Computed values

compound	symmetry	system	theory	remark	result
Sr₂Zn₃InAl₄	P4̄m2, #115	Sr_Al× center (site 1 of 3), 30-atom supercell, referenced to the pure elements	DFT-r2SCAN	doubtful	E_form 1.8 eV
IrGaAl₄(010) surface	I4₁/amd, #141	10.5 Å slab	DFT-HSE06	-	work function Φ 4.5 eV
InGa5Sb6	R3	As substituting for Sb (site 4 of 4), 1 in 24	mBEEF	doubtful: it includes the strain energy of another functional's geometry	substitution energy E_sub -0.1 eV
HfIrIn	P6̄2m, #189	Ir_In× center, supercell size: 27 atoms	DFT-r2SCAN	-	mean radial shift ⟨Δr⟩ of the defect's first neighbours (negative if inward) -0.046 Å; displacement d_max of the most displaced host atom 0.176 Å